We ran PBEsol on TiSn2N2O (I4/mmm) and found that its calculated density is 6.874 g/cm³, its mean nearest-neighbour distance is 2.123 Å, its unit-cell edge length a is 3.016 Å, its c is 17.49 Å and its mean bond length between the Sn site and its 6 nearest neighbours is 2.525 Å. We ran r2SCAN on Ta2NbC3 (P-62m) and found that its calculated density is 11.17 g/cm³, its mean nearest-neighbour distance is 2.170 Å, its unit-cell edge length a is 5.296 Å, its c is 3.003 Å and its mean bond length between the C site and its 5 nearest neighbours is 2.190 Å. We ran PBE on ZrTi3Si4 (Pm) (-2% biaxial strain in the (001) plane) and found that its maximum distance from Si to its first-shell neighbors is 2.877 Å and its out-of-plane strain normal to (001) is 1.838 %. When BaSr2Nb3O9 (P-3m1) is calculated with AM05 (remark: without LO-TO splitting), the ω_max(Γ) is 681 cm-1. We ran r2SCAN on RuCdP2 (R3m) and found that its unit-cell edge length a is 3.826 Å, its c is 19.65 Å, its calculated density is 5.508 g/cm³ and its mean nearest-neighbour distance is 2.309 Å. When Ru2Ba3O7 (I4/mmm) (-1% uniaxial strain along [001]) is calculated with PBEsol, the volume is 13.9 Å^3/atom. When Fe3SrO4 (R-3c) is calculated with PBE+U, the highest spin moment of any atom is 3.740 μ_B. We ran PBEsol on AlP (Pa-3) and found that its volume is 18.6 Å^3/atom. We ran HSE06 on tetragonal zirconium(IV) oxide (-1.5% biaxial strain in the (001) plane) and found that its calculated lowest direct band-gap energy E_dir is 5.884 eV. As measured, ZrO2 (tetragonal, P42/nmc) has a smallest direct gap of 5.87 eV (film, nanostructure, 5 nm layers in Al2O3 nanolaminate, Al2O3 absorption subtracted, optical transmission and reflection). We ran optB88-vdW on CaFCl (P4/nmm) (-1.5% biaxial strain in the (001) plane) (remark: doubtful) and found that its directional harmonic mean hole mass ⟨1/mh*⟩⁻¹ is 5.774 m_0. When ScGaO3 (R3c) is calculated with PBE (remark: doubtful), the effective mass of electrons is 0.47 m_0. We ran rSCAN on Mg2GeSiN4 (Pc) (-2% uniaxial strain along [100]) and found that its directional harmonic mean hole mass ⟨1/mh*⟩⁻¹ is 1.504 m_0.